The reaction O-H* + SiH3(NiPr2) → O-SiH2(NiPr2)* + H2 (SiH3(NiPr2) = (diisopropylamino)silane) on amorphous SiO2 with 4.1 OH/nm² (at a gas pressure of 10 Pa, in a 1.45 nm² simulation cell) was studied in transition-state theory on ωB97M-V//r²SCAN+rVV10 (remark: r2SCAN+rVV10 missed its lab check on sticking probabilities; one patch of a glass that a learned potential made; the adsorbed and transition states count from slightly different forms of the surface; the slab has a lower form; with estimated vibrations), where its log10 of the net rate per site in s⁻¹ at 150 °C, for this reaction in the absence of competing ones equals -11.5, its log10 of the net rate per site in s⁻¹ at 250 °C, for this reaction in the absence of competing ones equals -9.9, its log10 of the net rate per site in s⁻¹ at 350 °C, for this reaction in the absence of competing ones equals -8.7 and its log10 of the net rate per site in s⁻¹ at 450 °C, for this reaction in the absence of competing ones equals -7.9.
The reaction N-[C2H6ClSi]* + Hf(NMe2)4 → N-Hf(NMe2)3* + [C2H6ClSi]NMe2 (Hf(NMe2)4 = tetrakis(dimethylamido)hafnium) at a full inhibitor layer of dichlorodimethylsilane (bound by SiMe2Cl2 + H* → SiC2H6Cl* + HCl; 2.6 per nm²) on amorphous Si3N4 film surface with NH2 and NH site densities of 4.3 and 4.3 nm⁻², respectively (at a gas pressure of 10 Pa, in a 1.16 nm² simulation cell) was studied in transition-state theory on ωB97M-V//r²SCAN+rVV10 (remark: not checked against measurements; from a constrained structure, not a true saddle; its edge-sharing tetrahedra may be unusually reactive; one patch of a glass that a learned potential made; the final products' energy is unknown; the slab has a lower form; with estimated vibrations), where its log10 of the net rate per site in s⁻¹ at 150 °C, for this reaction in the absence of competing ones equals -50.6, its log10 of the net rate per site in s⁻¹ at 250 °C, for this reaction in the absence of competing ones equals -42.2 and its log10 of the net rate per site in s⁻¹ at 350 °C, for this reaction in the absence of competing ones equals -36.5.